When VPd3 (Pm-3m) (+0.75% uniaxial strain along [111]) is calculated with r²SCAN (remark: not the ground state), the lowest optical-branch frequency at the BZ center (negative for an imaginary mode) is 129.5 cm^-1.
When TaNb3Co4Si4 (P-43m) is calculated with PBEsol, the hole eff. mass (directional harmonic avg.) is 0.570 m_0, the VRH shear modulus G is 115.8 GPa, the aggregate Young's modulus Y (VRH) is 293.8 GPa, the maximum zone-centre vibrational frequency of the computational cell is 380.8 cm^-1, the formation energy referenced to the F4̄3m phases of NbCoSi and TaCoSi is -0.240 meV per atom and the Poisson's ratio (Voigt–Reuss–Hill average) is 0.268.
We ran optB88-vdW on IrNiSi₂ (#25) and found that its calculated band-gap energy is 0.00 eV.
We ran PBEsol on Mg₂PH (#166) and found that its formation energy is -0.42 eV per atom.
We ran PBEsol+D3(BJ) on Cs₂InGaSe₄ (#5) and found that its average electron effective mass is 0.26 m_0.
We ran HSE06 on Mg₅S₄Te (#119) and found that its calculated E_g (direct) is 2.839 eV and its hole eff. mass (directional harmonic avg.) is 0.597 m_0.
When Sr₃PtO₄ (#139) is calculated with MACE-MPA-0 (machine-learned potential), the lowest optical-branch frequency at the BZ center (negative for an imaginary mode) is -54.02 cm^-1.
We ran HSE06 on Na₄AgI₅ (#71) and found that its formation energy is -1.25 eV per atom.